When the (11-20) GaAlNAs surface (P3m1) (5.4 Å thick film) is calculated with PBE, the valence band maximum below the vacuum level is 5.0 eV.
When the (001) AgAsO2 surface (C2) (18.9 Å thick film) is calculated with WC, the valence band maximum below the vacuum level is 5.2 eV.